DFT results

- CrCoGe in Cmcm: DFT-r2SCAN net magnetic moment 1.1 μB per atom
- Cu3Si (0001) surface in P63/mmc, 4.1 Å thick film: BEEF-vdW work function 4.8 eV